Simulation summary

PBEsol on rescaled r²SCAN geometries gives the F interstitial (Fᵢ) in zirconium disilicide in Cmcm, #63 (in 1 bar HF + 1 bar H₂, provided no compound precipitates) (remark: not checked against measurements) a log10 of the solubility in F atoms per host atom (100 °C) of -35.9, a log10 of the solubility in F atoms per host atom (400 °C) of -22.0 and a log10 of the solubility in F atoms per host atom (800 °C) of -15.5. r²SCAN+rVV10 on rescaled r²SCAN geometries predicts that the F–vacancy complex in osmium in P6₃/mmc, #194 (vacancies in thermal equilibrium, HF and H₂ partial pressures of 1 bar each, neglecting compound formation) (remark: not checked against measurements) has a log10 of the solubility in F atoms per host atom (100 °C) of -81.9, a log10 of the solubility in F atoms per host atom (400 °C) of -47.3 and a log10 of the solubility in F atoms per host atom (800 °C) of -31.2. r²SCAN+rVV10 on rescaled r²SCAN geometries gives the F interstitial (Fᵢ) in molybdenum mononitride in Pnma, #62 (in 1 bar HF + 1 bar H₂, provided no compound precipitates) (remark: not checked against measurements; the defect's cell may have distorted, which slightly raises its energy) a log10 of the solubility in F atoms per host atom (100 °C) of -63.3, a log10 of the solubility in F atoms per host atom (400 °C) of -37.5 and a log10 of the solubility in F atoms per host atom (800 °C) of -25.4. RPBE on rescaled r²SCAN geometries gives the F interstitial (Fᵢ) in rhenium in P6₃/mmc, #194 (F₂ partial pressure of 1 bar, provided no compound precipitates) (remark: not checked against measurements) a log10 of the solubility in F atoms per host atom (100 °C) of -38.7, a log10 of the solubility in F atoms per host atom (400 °C) of -23.5 and a log10 of the solubility in F atoms per host atom (800 °C) of -16.4.